Simulation summary

Calculations on interstitial chlorine (Cl_i) in cubic cobalt aluminide (CoAl) in Pm-3m (most stable site, Cl next to 4 Co and 2 Al, Cl taken from Cl2 gas) with r2SCAN+rVV10 on rescaled r2SCAN geometries (remark: not checked against measurements; run without spin, though r2SCAN would give the crystal moments; the small cell strains the interstitial, raising its energy) yield an energy of solution ΔE_sol (ZPE not included) of 7.57 eV and a solution energy including r2SCAN zero-point energy of 7.63 eV.
Calculations on substitutional gold on the silicon site (Au_Si) in hexagonal pentatitanium trisilicide (Ti5Si3) in P63/mcm with optB86b-vdW on r2SCAN geometries (remark: not checked against measurements) yield an E_sol(Au), μ_Au = E_bulk(Au), μ_Si = E_bulk(Si) of 1.54 eV.
With PBEsol on r2SCAN geometries, we obtain for Al_i in amorphous Ta50N32O18 (relaxed from the largest voids, mean over sites) (remark: not checked against measurements; a learned potential made the glass; the glass settled further at some sites) a solution energy with respect to elemental bulk Al of -0.23 eV.
With DD-PBE0 on r2SCAN geometries, we obtain for an extra Co atom in fluorosilicate glass (SiOF) with 7% F (charge +2, Fermi level at mid-gap, mean over cells' lowest sites) (remark: not checked against measurements; the glass is a bond-switching model) a solution energy relative to a free cobalt atom of -1.62 eV.
With r2SCAN+rVV10 on r2SCAN geometries, we obtain for an interstitial Ga atom in amorphous hydrogenated silicon nitride, a-SiN:H, containing 20 at.% H (charge +1, Fermi level at mid-gap, mean over cells' lowest sites) (remark: not checked against measurements; the glass is a bond-switching model; the guest binds to a flaw of the glass in some cells) a solution energy with respect to elemental bulk Ga of 1.06 eV and a solution energy relative to a free gallium atom of -1.98 eV.
With r2SCAN+rVV10, we obtain for one Ar atom in hydrogenated amorphous silicon carbonitride (a-SiCN:H, 39 at.% H, Si36N22C28H54 cell) (at one cell's lowest site, centred 2.36 Å from the nearest atom of the undisturbed glass, closest contact Ar to H 2.39 Å) (remark: not checked against measurements; the glass is a bond-switching model) a gas insertion energy E_ins (w.r.t. the free gas, negative for binding) of -0.11 eV and an E_sol(with ZPE) − E_sol(without ZPE) of 0.02 eV.
Calculations on K_i in amorphous AlN (charge +1, Fermi level at mid-gap, mean over cells' lowest sites) with DD-PBE0 on r2SCAN geometries (remark: not checked against measurements; a learned potential made the glass; the glass settled further in some cells) yield a solution energy relative to a free potassium atom of 0.20 eV.
Calculations on an extra K atom in organosilicate glass (SiCOH) with CH2 as a quarter of its bridges (charge +1, Fermi level at mid-gap, mean over cells' lowest sites) with DD-PBE0 on r2SCAN geometries (remark: not checked against measurements; the glass is a bond-switching model) yield a solution energy relative to a free potassium atom of -2.69 eV.
With r2SCAN+rVV10 on rescaled r2SCAN geometries, we obtain for H trapped at a vacancy of Ni in cubic nickel monoaluminide (NiAl) in Pm-3m (H next to 1 Ni, including the vacancy's formation, H taken from H2 gas, removed Ni referred to the pure element) (remark: not checked against measurements) an energy of solution ΔE_sol (ZPE not included) of 1.48 eV and a solution energy including r2SCAN zero-point energy of 1.54 eV.
With PBEsol on rescaled r2SCAN geometries, we obtain for F trapped at a vacancy of Si in TaSi2 in P6222 (F next to 1 Si and 1 Ta, including the vacancy's formation, F taken from HF with release of H2, removed Si referred to the pure element) (remark: not checked against measurements) an energy of solution ΔE_sol (ZPE not included) of 3.39 eV and a solution energy including r2SCAN zero-point energy of 3.33 eV.
Calculations on La_i in amorphous Al2O3 (charge +1, Fermi level at mid-gap, mean over cells' lowest sites) with r2SCAN meta-GGA (remark: not checked against measurements; a learned potential made the glass; charge or spin leaves the guest in some cells) yield a solution energy with respect to elemental bulk La of -1.07 eV and a solution energy relative to a free lanthanum atom of -5.00 eV.
Calculations on Ga_i in amorphous AlN (charge +2, Fermi level at mid-gap, mean over cells' lowest sites) with r2SCAN meta-GGA (remark: not checked against measurements; a learned potential made the glass; charge or spin leaves the guest in some cells) yield a solution energy with respect to elemental bulk Ga of 2.42 eV and a solution energy relative to a free gallium atom of -0.42 eV.
Calculations on an interstitial Ru atom in a-SiOₓ (x = 1.5) (charge +2, Fermi level at mid-gap, mean over cells' lowest sites) with PBEsol on r2SCAN geometries (remark: not checked against measurements; the glass is a bond-switching model; the glass settled further in some cells) yield a solution energy with respect to elemental bulk Ru of 4.44 eV and a solution energy relative to a free ruthenium atom of -3.33 eV.
With PBEsol on r2SCAN geometries, we obtain for Si on Al's site in TiAlN2 in I41/amd (an ordered alloy) (remark: not checked against measurements) an E_sol(Si), μ_Si = E_bulk(Si), μ_Al = E_bulk(Al) of 1.97 eV.
With r2SCAN+rVV10 on r2SCAN geometries, we obtain for Al_i in amorphous TiSi2O6 (charge +3, Fermi level at mid-gap, mean over cells' lowest sites) (remark: not checked against measurements; a learned potential made the glass) a solution energy with respect to elemental bulk Al of -3.21 eV and a solution energy relative to a free aluminum atom of -6.95 eV.
With r2SCAN meta-GGA, we obtain for substitutional cobalt on the nitrogen site (Co_N) in tetragonal Ti2CN in I41/amd (an ordered alloy) (remark: not checked against measurements) a heat of solution of cobalt (references: bulk Co, N2) of 6.61 eV.
Calculations on substitutional palladium on the titanium site (Pd_Ti) in tetragonal titanium trialuminide (TiAl3) in I4/mmm with PBEsol on r2SCAN geometries (remark: not checked against measurements) yield an E_sol(Pd), μ_Pd = E_bulk(Pd), μ_Ti = E_bulk(Ti) of 0.31 eV.
Calculations on Ag_i in amorphous As2Se3 (charge 0, mean over cells' lowest sites) with r2SCAN+rVV10 on r2SCAN geometries (remark: not checked against measurements; a learned potential made the glass; charge or spin leaves the guest in some cells; the guest binds to a flaw of the glass in some cells) yield a solution energy with respect to elemental bulk Ag of 0.26 eV and a solution energy relative to a free silver atom of -2.91 eV.
Calculations on interstitial lithium (Li_i) in orthorhombic nickel monosilicide (NiSi) in Pnma with PBEsol on r2SCAN geometries (remark: not checked against measurements) yield a Li defect formation energy (reference: elemental bulk Li) of 1.54 eV.
Calculations on one CO2 molecule in bond-switching model of amorphous SiO2 at normal density (at one cell's lowest site, centred 3.04 Å from the nearest atom of the undisturbed glass, closest contact C to O 3.04 Å) with PBE0-D3(BJ) on r2SCAN+rVV10 geometries (remark: not checked against measurements; the glass is a bond-switching model) yield a gas insertion energy E_ins (w.r.t. the free gas, negative for binding) of -0.49 eV.
Calculations on P trapped at a vacancy of Cu in tetragonal copper dialuminide (CuAl2) in I4/mcm (P next to 2 Cu and 8 Al, including the vacancy's formation, P taken from PH3 with release of H2, removed Cu referred to the pure element) with PBEsol on rescaled r2SCAN geometries (remark: not checked against measurements) yield an energy of solution ΔE_sol (ZPE not included) of 0.67 eV and a solution energy including r2SCAN zero-point energy of 0.47 eV.
With r2SCAN+rVV10, we obtain for one CO2 molecule in C96H54 model of a-C:H at 36 at% H (at one cell's lowest site, centred 2.69 Å from the nearest atom of the undisturbed glass, closest contact O to H 2.46 Å) (remark: not checked against measurements; the glass is a bond-switching model; for the intact gas, which may also react with the glass) a gas insertion energy E_ins (w.r.t. the free gas, negative for binding) of -0.51 eV and an E_sol(with ZPE) − E_sol(without ZPE) of 0.02 eV.
With r2SCAN meta-GGA, we obtain for substitutional copper on the nitrogen site (Cu_N) in hexagonal vanadium nitride (VN) in P-6m2 (remark: not checked against measurements) a heat of solution of copper (references: bulk Cu, N2) of 8.90 eV.
Calculations on B trapped at a vacancy of Al in cubic trinickel aluminide (Ni3Al) in Pm-3m (B next to 8 Ni, including the vacancy's formation, B taken from B2H6 with release of H2, removed Al referred to the pure element) with r2SCAN meta-GGA (remark: not checked against measurements; run without spin, though r2SCAN would give the crystal moments) yield an energy of solution ΔE_sol (ZPE not included) of 2.62 eV and a solution energy E_sol including zero-point energy of 2.24 eV.